crystal, symmetry, system, method, result
AgZn2GaSe4, I-42m, Ga on Zn's site, r²SCAN with HSE06 band edges, (+1/0) donor level above the valence band 1.82 eV; (+1/0) donor level below the conduction band 0.02 eV
Ca2MgO3, P-3m1, point defect V_{Mg}, r²SCAN with HSE06 band edges, (-1/-2) double acceptor level above the valence band 1.64 eV; (-1/-2) double acceptor level below the conduction band 4.09 eV